* Cu31O48Y (R3, No. 146): r²SCAN+U volume 9.6 Å³/atom
* Sb2ZnZr5 (I4/mcm, No. 140): r2SCAN volume 21.4 Å³/atom
* AuBTi2 (Cmcm, No. 63): r2SCAN volume 13.7 Å³/atom
* Ag2F2SSeSr2 (Pmma, No. 51): r²SCAN+rVV10 volume 19.1 Å³/atom
* AuO4Sn (Cmmm, No. 65): r2SCAN volume 12.0 Å³/atom
* AgBCd2S4 (I-42m, No. 121): r2SCAN volume 20.6 Å³/atom
* LiSi6W3 (P4/nmm, No. 129): r²SCAN+rVV10 volume 13.7 Å³/atom
* ordered LaIn0.5Al0.5O3 (P21/c, No. 14): HSE06 volume 12.4 Å³/atom